Simulation summary

KCl(100)/GeSb$_2$Te$_4$(0001) stack by r2SCAN+rVV10 with HSE06 band edges -> valence offset (film less substrate) -2.75 eV, conduction offset (film less substrate) 3.61 eV
BaB$_2$Se$_6$(001)/CuInS$_2$(110) interface by r2SCAN+rVV10 -> work of separation 0.315 J/m², shortest distance across 2.86 Å, interface dipole -0.591 eV
AlInP$_2$(001) [zincblende (100)]/CuScO$_2$(11$\bar{2}$2) stack, coincidence cell 4 by r2SCAN+rVV10 with HSE06 band edges -> valence offset (film less substrate) 0.669 eV, conduction offset (film less substrate) -0.796 eV
Fm-3m Ag(111) on P21/c Ba2TiO4(10-1) by r2SCAN+rVV10 with HSE06 band edges (remark: this method failed a lab check: a barrier's change between two metals on one substrate) -> electron barrier 2.46 eV, hole barrier 3.30 eV
TaC(100)/α-W(100) interface by r2SCAN+rVV10 -> work of separation 6.53 J/m², shortest distance across 2.07 Å, contact potential -0.579 eV
SiO$_2$(110) (rutile type) covered by In(101) by r2SCAN+rVV10 (remark: this method failed a lab check: a work of adhesion's change between two substrates) -> work of separation 0.580 J/m², work of adhesion (at most twice the metal's surface energy) 0.583 J/m², contact angle 82.6 degrees [experimental value: In on SiO2: work of adhesion 0.208 J/m² (429 K, liquid metal, in ultrahigh vacuum, sessile drop)]
Fm-3m K2Pt(111) on P63/mmc MoSe2(0001) by r2SCAN+rVV10 -> work of separation 0.315 J/m², shortest distance across 3.20 Å, interface dipole -1.74 eV
VRh$_3$(110)/LaGaO$_3$(001) interface by r2SCAN+rVV10 -> shortest distance across 1.79 Å, interface dipole 0.0164 eV
C$_3$MnSc$_3$ (Cmcm, no. 63) by r2SCAN meta-GGA -> net moment 0.00 μB per atom
R-3m RbTbSe2(0001) on Fm-3m SrO(100) by r2SCAN+rVV10 with HSE06 band edges (remark: 4f levels left out) -> valence offset (film less substrate) 2.50 eV, conduction offset (film less substrate) 0.269 eV
F-43m ZnS(110) on I-42d AgGaS2(101) by r2SCAN+rVV10 with HSE06 band edges -> valence offset (film less substrate) -0.424 eV, conduction offset (film less substrate) 0.709 eV
GeS on CdI2 by r2SCAN+rVV10 -> binding energy 13.1 meV/Å², spacing 3.52 Å, interface dipole 0.114 eV